Task: estimate the HSE06+D3(BJ) result for GaAgSbCl (11-20) (space group R3m, #160) (8.7 Å film).
Answer: calculated min. direct gap 2.297 eV

Q: What does PBEsol give for hcp Hf (space group P63/mmc)?
A: The ρλ product along [001] is 11.14 10⁻¹⁶ Ω m².

Q: What does PBE give for a 2D form of HfSe3?
A: The IP is 5.41 eV.

Q: What does SevenNet-l3i5 (machine-learned potential) give for F substituting for O in IrO2 (space group P42/mnm) (1 in 16)?
A: The energy of substitution is -0.35 eV.

Task: estimate the PET-OMat-S (machine-learned potential) result for ordered Sn0.5Ge0.5Te (010) (space group Cm, #8) (6.4 Å film).
Answer: surface energy γ 0.33 J m-2

Task: estimate the AM05 result for Si2GeC (space group P6_3mc, #186) (remark: doubtful: it includes the strain energy of another functional's geometry).
Answer: formation energy per atom 0.35 eV per atom

Q: What does PBE give for Al2InSb3 (11-20) (space group P3m1, #156) (6.7 Å film)?
A: The surface energy γ is 0.47 J m-2.

Q: What does PBE give for a 2D form of 1T-TiSe2 (space group P-3m1, #164) (4 layers)?
A: The DOS within ~0.2 eV of EF is 0.301 states/eV per atom.